Computed values

Compound & Symmetry & Case & Theory & Result \\
\hline
Ti₃SeS₂ & P6̄m2 & manganese on the titanium site (Mn_Ti) (next to 3 S and 3 Se), 1/12 substitution & PBE & substitution energy 2.1 eV \\
zirconium oxide (ZrO₂) & Pca2₁ & (100) facet, t_film = 5.3 Å & PW91 & ionization potential 7.4 eV \\
TiSn₄S₁₀ & C2/m & nanosheet, 2L & PBE+D3(BJ) & computed band gap 0.6 eV \\
Al₃N₂P & P3m1 & - & LDA & density of states within about 0.4 eV of the Fermi level 0.116 states/eV per atom \\